GeSiCSn (R3m) by r2SCAN => formation energy 0.34 eV/atom